Calculated properties

According to r2SCAN+rVV10, H2O adsorbed on a full inhibitor layer of bis(dimethylamino)dimethylsilane (bound by SiMe2(NMe2)2 + H* → SiC4H12N* + C2H7N; 1.8 per nm²) on amorphous Al2O3 with 7.2 OH per nm² (1.11 nm² cell) (remark: one patch of a glass that a learned potential made; the slab has a lower form) has a shortest distance from the molecule's O to the surface's Al of 2.19 Å, a shortest distance from the molecule's H to the surface's O of 1.67 Å, a largest O-H bond stretch on adsorption of 4 % and a Q<sub>Bader</sub>(adsorbate) of -0.05 e.